MoH2Cp2 adsorbed on Mo(110) precovered with 10.3 CO per nm², 1.75 nm² cell by rev-vdW-DF2 (remark: an adsorbate's ring lies on the surface, and has nearly left its metal; an adsorbed state may be short-lived) → net Bader charge on the adsorbate -0.31 e, work function change on adsorption -0.92 eV, highest harmonic wavenumber of the adsorbate 3201 cm-1